Pb2SrBaS4 (P2/m), in the BaSrPb2Se4 lattice
functional: DFT-r2SCAN
elastic Debye temperature: 225.6 K

cubic MoC (Fm-3m)
functional: MACE-MPA-0 (machine-learned potential)
elastic Debye temperature: 594.5 K
observed: MoC (phase not stated): Debye temperature 620 K

Na5HCl4 (I4/mmm)
functional: DFT-PBEsol
elastic Debye temperature: 329.4 K

CuPt5 (P-62m)
functional: SevenNet-l3i5 (machine-learned potential)
elastic Debye temperature: 219.9 K